Calculated properties

| formula | system | theory | remark | result |
|---|---|---|---|---|
| α-cristobalite SiO2(101) with 4.9 single silanols per nm² | band of the Si-O stretch of OH bonded to Ru and Si (one mode per cell) at the reacting site after the step O-Ru(C5H5)* + HCOOH → O-Ru(O2CH)* + CpH (earlier: RuCp2 binds at O-H and loses Cp as CpH), 1.6 nm² cell | PBEsol | not checked against measurements; the product may have lower forms; less sure, as it couples to atoms that were held | per-cell infrared absorption intensity for light polarized normal to the surface 22 km/mol |
| Si(100)-(2×1) with 0.5 ML OH and 0.5 ML H (one of each on every dimer, OH all on one side of the row) | band of the Si-O stretch of OH bonded to Si (3 modes per cell) at the reacting site before the step O-H* + HfCl4 → O-HfCl3* + HCl, 1.2 nm² supercell | PBEsol | not checked against measurements; rough, from few k-points | absolute IR intensity A per cell (E ∥ surface, both directions summed) 250 km/mol |